## Si (Fd3̄m, cubic), ordered alloy formed by replacing 1 out of every 2 Si atoms with Ge, neutral SiGe cell of symmetry F-43m, in shear on (111) along [11-2], other stresses relaxed
HSE06 on r2SCAN geometries results
remark: on a coarse k-mesh that may miss the band edges
band gap (from the highest filled to the lowest empty level, so zero if the guest adds carriers, at r2SCAN's highest stress): 0.00 eV

## Ge (Fd-3m), cleavage through a sheet of interstitial H in the (111) plane, 7.16 H per nm² or 1 per primitive cell of the plane, neutral cell, cut between atomic planes 2.46 Å apart
r2SCAN results
remark: the electronic state may change as the cut opens; the guests' form in the crystal is probably only metastable; on a k-mesh that may miss the band edges
calculated band gap (rigidly separated, far apart): 0.05 eV

## NaCl (Fm3̄m, cubic), cleavage along the (100) plane, cut between atomic planes 2.80 Å apart, with Na and Cl outermost on both sides
r2SCAN results
remark: on a k-mesh that may miss the band edges
calculated band gap (at a rigid opening of 0.15 Å): 5.97 eV
calculated band gap (at a rigid opening of 0.3 Å): 5.92 eV
calculated band gap (at a rigid opening of 0.45 Å): 5.87 eV
calculated band gap (at a rigid opening of 0.6 Å): 5.82 eV
calculated band gap (at a rigid opening of 0.8 Å): 5.74 eV
calculated band gap (at a rigid opening of 1.05 Å): 5.65 eV

## Ga2O3 (C2/m), β-gallia-type structure, axes b < c < a, β = 104°, in tension along [010], other stresses relaxed
r2SCAN results
remark: on a k-mesh that may miss the band edges
calculated band gap (at 0% tensile strain): 2.96 eV
calculated band gap (at 1% tensile strain): 2.93 eV
calculated band gap (at 2.5% tensile strain): 2.85 eV
calculated band gap (at 5% tensile strain): 2.72 eV
calculated band gap (at 7.5% tensile strain): 2.58 eV

## PtSi (Pnma, orthorhombic), free-standing wire, 0.44 nm across and running along [001],, 6 atoms per repeat, as Pt3Si3
r2SCAN results
remark: partly reconstructed from the ideal cut
calculated band gap: 0.55 eV
observed: undoped PtSi (B31, Pnma): band gap = 0 eV (a metal, no gap)

## Σ13 (431)[-111] symmetric tilt grain boundary in diamond-cubic C
r2SCAN results
remark: from thin grains and few k-points, so it can be tenths of an eV off; the cell has a built-in field
calculated band gap: 4.34 eV

## AlN (P63mc), ordered alloy with Ga on 1 of 2 Al sites, wurtzite structure, neutral AlGaN2 cell of symmetry P3m1, Ga fills whole (0001) planes, in tension along [0001], other stresses relaxed
HSE06 on r2SCAN geometries results
remark: on a coarse k-mesh that may miss the band edges
band gap (from the highest filled to the lowest empty level, so zero if the guest adds carriers, at r2SCAN's highest stress): 2.38 eV

## free-standing monolayer 1T-ZrSe2
r2SCAN+rVV10 + SOC results
calculated band gap: 0.69 eV